Q: What does r²SCAN+rVV10 give for the reaction HfCpCl3 → Hf(C5H5)Cl2* + Cl* (HfCpCl3 = trichloro(cyclopentadienyl)hafnium) at a full inhibitor layer of acetylacetone (enol) (bound by Hacac → C5H7O2* + ½ H2; 2.5 per nm²), less one molecule per cell, on clean Ru(0001) (cell footprint 1.57 nm²) (remark: an unconfirmed saddle; the inhibitors move aside, over an unknown barrier)?
A: The d(Hf–Cl) of the reacting pair at the TS is 3.03 Å, the d(Hf–Ru) of the reacting pair at the TS is 2.84 Å and the d(Cl–Ru) of the reacting pair at the TS is 2.49 Å.